Compound; Space group; Case; Functional; Remark; Surface energy γ [J m-2]
trigonal ScPd2AgGa2 (10-10); P-3m1; 7.6 Å thick; r²SCAN+D3(BJ); -; 1.76
orthorhombic MgCdZnS3 (010); Imm2; 7.9 Å thick; DFT-HSE06; -; 0.47
rhombohedral Ta3V3Rh2 (10-10); R32; 8.0 Å thick; DFT-HSE06; doubtful: it includes the strain energy of another functional's geometry; 3.10
hexagonal GaAl2C (10-10); P6_3/mmc; 5.3 Å thick; DFT-HSE06; doubtful: it includes the strain energy of another functional's geometry; 1.32
monoclinic Mg2Y6C (001); C2/m; 17.1 Å thick; DFT-r2SCAN; doubtful: it includes the strain energy of another functional's geometry; 1.06
trigonal BaMnPtO6 (11-20); P312; 5.1 Å thick; BLYP; doubtful: it includes the strain energy of another functional's geometry; 0.59
YSc5P6; C2/m; (010) surface, 5.6 Å film; N12; doubtful: it includes the strain energy of another functional's geometry; 1.71
tetragonal Hf3Mn2Pd (110); P4/mmm; 9.0 Å thick; DFT-PBEsol; -; 2.27